DFT results

diamond cubic Si, substitutional Cd dopant, charge +1, spin 3/2, about Td symmetry, nucleus: Si with 4 Si at 2.35 Å, 7.72 Å from the atom with the most spin, mean of 12 alike by DD-PBE0 on HSE06 geometries -> integrated spin magnetization in the atom's Voronoi volume 0.016 electrons